Compound, Case, Theory, Remark, Result
otherwise H-covered Si(110), "band of the Si-H stretch of SiH bonded to three Si (2 modes per cell) at the reacting site before the step SiH2CH3* → SiH* + CH4(g) (at two bonded surface atoms (Si-SiH2CH3 and Si-H)), 1.3 nm² cell", DFT-PBEsol, "not checked against measurements; rough, from few k-points", total in-plane IR intensity per cell (both components added) 83 km/mol
amorphous SiO₂ with 4.1 OH/nm², "band of the symmetric C-H stretch of CH3 bonded to C (one mode per cell) at the reacting site after the step O-H* + Si(nPr)(OMe)3 → O-Si(nPr)(OMe)2* + MeOH, 1.5 nm² per periodic cell", r²SCAN+rVV10, "not checked against measurements; one small patch, and a learned potential made the glass; the product may have lower forms", infrared intensity per cell for polarization perpendicular to the surface 20 km/mol